Simulation summary

Compound & Space group & Method & Theoretical bandgap [eV] & measured \\
\hline
PdLa6Cl11 & C2/m, No. 12 & hybrid DFT (HSE06) & 0.37 & - \\
PaGa2KBr8 & P2/m, No. 10 & hybrid DFT (HSE06) & 1.65 & - \\
MoNaSbO5 & P21/c, No. 14 & DFT (r2SCAN) & 3.59 & - \\
Ru2AgKO8 & C2/m, No. 12 & DFT (r2SCAN) & 0.00 & - \\
Zn9Ag2Ca & R-3m, No. 166 & DFT (r2SCAN) & 0.00 & - \\
UCdK2S4 & P2/m, No. 10 & hybrid DFT (HSE06) & 2.57 & - \\
Ag3Rb4F10 & I4/mmm, No. 139 & hybrid DFT (HSE06) & 0.00 & - \\
CoLiRb2Br6 & P-3m1, No. 164 & r²SCAN+U+rVV10 & 0.72 & - \\
Tl3BBr6 & Cmc21 & r²SCAN+rVV10 & 3.16 & - \\
Sr3CoO5 & I4/mcm & hybrid DFT (HSE06) & 2.06 & - \\
ReCaO4Cl & C2/m, No. 12 & hybrid DFT (HSE06) & 4.16 & - \\
KPb2NpCl8 & P2/m & hybrid DFT (HSE06) & 3.04 & - \\
CsPF6 & R-3m, No. 166 & hybrid DFT (HSE06) & 9.91 & - \\
Y4Si3S12 & P21/c, No. 14 & DFT (r2SCAN) & 2.67 & Y4Si3S12 (trigonal, R3c): band gap = 2.5 eV \\
BaGeF4 & P4/nmm, No. 129 & hybrid DFT (HSE06) & 5.15 & - \\
Ba2InAlO5 & Imma & hybrid DFT (HSE06) & 3.25 & - \\
C3H7N4Cl & C2/c, No. 15 & r²SCAN+rVV10 & 4.45 & - \\
Ba2Cu2Cm2Ti2O11 & P4/mmm, No. 123 & hybrid DFT (HSE06) & 2.43 & - \\
Ti2Te2O5F5 & P21/m, No. 11 & hybrid DFT (HSE06) & 1.96 & - \\
Al3Ca2Ge & R-3m, No. 166 & DFT (r2SCAN) & 0.00 & - \\
AcBa2RbF8 & I-4m2, No. 119 & hybrid DFT (HSE06) & 8.61 & - \\
InTl2SbCl6 & R3, No. 146 & hybrid DFT (HSE06) & 2.81 & - \\
In3TlNa4O8 & R-3m, No. 166 & hybrid DFT (HSE06) & 2.83 & - \\
Pd2YCa & Fm-3m, No. 225 & DFT (r2SCAN) & 0.00 & - \\